DFT results

| compound | system | theory | remark | isotropic ¹⁴N hyperfine coupling a [MHz] | axial ¹⁴N hyperfine coupling b (A∥ = a + 2b) [MHz] | quadrupole coupling eQVzz/h of ¹⁴N [MHz] | field-gradient asymmetry η | net spin on the atom (in its Voronoi cell) [electrons] | net s spin on the atom (in its PAW sphere) [electrons] |
|---|---|---|---|---|---|---|---|---|---|
| wurtzite aluminium nitride | Ti–Li defect pair (Ti_Al–Li_Al), charge +1, spin 1, about C1 symmetry, nucleus: N with 3 Al at 1.89 to 1.90 Å and 1 Li at 2.28 Å, 3.45 Å from the atom with the most spin | hybrid DFT (HSE06) | the ground state is unsure | 10.2 | 17.1 | 5.43 | 0.02 | 0.733 | 0.017 |